Computed values

crystal; symmetry; case; functional; remark; depth of the valence band maximum below the vacuum level from DD-RSH-CAM [eV]; DD-RSH-CAM electron affinity [eV]
tetragonal BiLuO4; P4/nbm, #125; (111) slab; DD-RSH-CAM, as a correction to r2SCAN+rVV10; a learned potential puts a cut that couldn't be used 0.12 J/m² lower; 8.72; 5.48
NiAs-type MgTe; P63/mmc; (11-20) surface; DD-RSH-CAM, as a correction to r2SCAN+rVV10; -; 5.68; 4.00